Simulation summary

Crystal  Space group  Case  Method  Calculated band-gap energy [eV]  experimental value
tetragonal Mg2TiO4 (magnesium orthotitanate)  I-42d  -  B3LYP  6.48  -
tetragonal Al2AuSrGe  I4mm  under an applied pressure of 1.5 GPa  LDA  0.00  -
monoclinic Rh5Ge  C2/m  under an applied pressure of 9 GPa  PBEsol  0.00  -
Cu4Zr2Te5S  Cm  -  HSE06  0.66  -
BaSr5O6  C2/m  -  HSE06  4.44  -
tetragonal ordered Cd0.25Hg0.5Zn0.25Te  I-4  +1.6% biaxial (001) strain at constant perpendicular cell length  r²SCAN  0.29  -
trigonal FeKO6I  P312  under an applied pressure of 5 GPa  PBEsol+U  0.00  -
orthorhombic Pu (plutonium)  Fddd  (010) biaxial strain, ε = +1.2%  TASK  0.00  unstrained Pu (γ, orthorhombic, Fddd): band gap = 0 eV (metallic, no gap)
trigonal PtSnSSe3  P3m1  +2.25% [0001]/[11-20] shear strain  r²SCAN+rVV10  0.44  -
PbGe4O9  C2  -  HSE06  5.30  -
CdGe2  R-3m  on the lattice of MgGe2  HSE06  0.00  -
cubic CuCoIrTi  F-43m  keeping the TiIrCoAl lattice  PBEsol  0.00  -
MnNi2  C2/m  +2.25% uniaxial strain along [010]  r²SCAN  0.00  -
δ-Al3Ni2  P-3m1  +2.25% shear strain between [1-100] and [0001]  HSE12  0.00  -
rhombohedral AuLaTe2  R-3m  -  HSE06  1.47  -
α-PbO2-type GeO2  Pbcn  -  r²SCAN  2.72  GeO2 (rutile, P42/mnm): band gap = 4.68 eV